{"formula": "gas-phase dissociative ionization e⁻ + ZrCpH3 → ZrCpH2 + H⁺ + 2 e⁻", "xc": "ωB97M-V//ωB97X-D3(BJ)", "remark": "not checked against measurements", "minimum energy thermochemically required for the reaction at 0 K [eV]": 16.54}
{"formula": "CH3CH2CH2(ads) → CH3CH2CH(ads) + H(ads) on HfSi(210) (Si termination, b < c < a setting)", "xc": "optB88-vdW//rev-vdW-DF2", "remark": "not checked against measurements", "ΔEr (each adsorbed species calculated separately) [eV]": -0.32}
{"formula": "CH3F adsorbed on the Al-terminated Al3Ti(110) surface", "xc": "rev-vdW-DF2", "ZPE change on adsorption [eV]": 0.02, "net charge of the adsorbed species by Bader analysis [e]": -0.09, "ΔΦ upon adsorption (1 adsorbate per 1.4 nm²) [eV]": -0.44, "highest harmonic vibrational frequency of the adsorbate [cm-1]": 3073}
{"formula": "non-crystalline InGaZnO4", "case": "O atom (bonded to 2 Ga and 1 Zn; to 1 In, 2 Ga and 2 Zn without the defect; 2.36 Å from the defect) at an O vacancy holding one H (charge +1; as H on metal; the missing O was bonded to 1 In and 3 Ga; nearest metals Ga at 2.0 Å, Ga at 2.3 Å, Ga at 2.4 Å, In at 2.5 Å and Ga at 3.7 Å)", "xc": "r²SCAN", "remark": "not checked against measurements; a learned potential made the glass; without the cell's charged background, about 0.2 eV higher per unit of positive charge; with the core hole its sign may differ", "initial-state O 1s binding energy relative to the average for oxygen in the defect-free film [eV]": 0.26, "initial-state O 1s core-level binding energy shift relative to the same atom in the defect-free structure [eV]": 0.35}
{"formula": "gaseous GaH2(OSiMe3)", "case": "name: dihydrido(trimethylsiloxo)gallium", "xc": "ωB97X-D3(BJ)", "ZPE [eV]": 3.524}
{"formula": "cubic Ru (elemental ruthenium)", "sg": "Fm-3m, No. 225", "case": "substitutional Hf on the Ru site at the (111) intrinsic stacking fault, referenced to the corresponding site in the bulk crystal", "xc": "RPBE on rescaled r²SCAN geometries (VASP)", "remark": "not checked against measurements", "site energy at 1.1 Å from the fault center (hexagonal stacking) [eV]": 0.448, "segregation energy in a cubic-stacked layer 3.2 Å from the fault centre [eV]": 0.087, "segregation energy in a cubic-stacked layer 5.4 Å from the fault centre [eV]": -0.081}
{"formula": "clean W(110) surface", "case": "band of the in-plane vibration of H bonded to three W (mixed with the up-and-down vibration of H bonded to three W; the higher in wavenumber of 2 such; 2 modes per cell) at the reacting site after the step H2 → H* + H* (H2 dissociates at a bond to H), 1.1 nm² per periodic cell", "xc": "r²SCAN+rVV10", "remark": "the product may have lower forms", "relative contribution of the named vibration to the band [%]": 60}
{"formula": "CO adsorbed on hydroxylated wurtzite ZnO(0001) with 5.6 bridging OH per nm²", "case": "undissociated, 0.92 molecules/nm²", "xc": "RPBE-D3//r²SCAN+rVV10", "remark": "not checked against measurements; the slab has an unscreened polarization field; a bond of the surface opens", "E_ads (negative for stable adsorption) [eV]": -0.72}
{"formula": "a-SiO2 surface at a coverage of 4.1 OH/nm²", "case": "band of the O-H stretch of hydrogen-bonded OH bonded to Si (one mode per cell) at the reacting site after the step O-H* + HfCl4 → O-HfCl3* + HCl, 1.5 nm² per periodic cell", "xc": "PBEsol", "remark": "not checked against measurements; one small patch, and a learned potential made the glass; the product may have lower forms", "infrared intensity per cell for polarization perpendicular to the surface [km/mol]": 37}
{"formula": "Si (elemental silicon)", "case": "Se(Si), charge 0, atom: Si with 3 Si at 2.34 Å and 1 Se at 2.51 Å, 2.5 Å from the defect", "xc": "r²SCAN ΔSCF", "remark": "such values missed their lab check; one k-point can split like atoms by about 0.3 eV; the frozen core may make Si's shifts 10 to 20% too large", "Si 2p core-electron binding energy shift (ΔCEBE) relative to the pristine lattice [eV]": 0.22, "initial-state component of the silicon 2p XPS chemical shift, referenced to the defect-free host [eV]": 0.66, "core-hole screening component of the silicon 2p XPS chemical shift vs. the defect-free crystal [eV]": -0.44}
{"formula": "non-crystalline silicon oxycarbide containing 9 atom % C but no H (simulation cell Si42C10O64)", "case": "reaction Si-O + H2O → Si-OH + H-O of one molecule with one Si-O bond, host alone without the guest molecule, one representative 1.61 Å bond in a 129° Si–O–Si linkage, with 4 O ligands on the Si to be attacked and 2 Si on the leaving O", "xc": "r²SCAN+rVV10", "remark": "the glass is a bond-switching model", "Bader charge on the attacked Si atom [e]": 3.27, "AIM charge on the departing oxygen atom [e]": -1.63}
{"formula": "gas-phase reaction AlCl3(PMe3) → AlCl3 + PMe3", "xc": "CCSD(T)//PBE0-D3(BJ)", "BDE_298 [kJ mol⁻¹]": 145.6}
{"formula": "[VF(H2O)5]2+ in water", "case": "octahedral, S = 1", "xc": "B3LYP-D4/C-PCM with 12 explicit outer waters", "average bond distance r(V–F) [Å]": 1.853, "mean V–O(aqua) distance [Å]": 2.050, "number of hydrogen bonds accepted from the solute by outer-shell water molecules": 10, "number of solute–outer water hydrogen bonds with the solute as acceptor": 1}
{"formula": "gaseous SnF2(NH2)2", "case": "name: diamidodifluorotin", "xc": "ωB97M-V without VV10//ωB97X-D3(BJ)", "dipole moment [D]": 2.60}
{"formula": "O at the Σ19 (116)[1-10] symmetric tilt grain boundary in bcc Mo", "case": "one solute atom per 0.61 nm²", "xc": "PBEsol", "remark": "only its sign in r2SCAN was checked against measurements", "change in Griffith work of interfacial separation per solute atom (Rice-Wang, negative if embrittling), solute kept at the site where cleavage finds it [eV]": -1.10}
{"formula": "RuH(PF3)2* ⟶ Ru(PF3)2* + H* dissociation on the mixed Ru/Si-terminated (110) facet of RuSi (CsCl type)", "xc": "r²SCAN+rVV10//rev-vdW-DF2", "remark": "this method puts whole depositions too far uphill", "ΔEr (each adsorbed species calculated separately) [eV]": 0.31}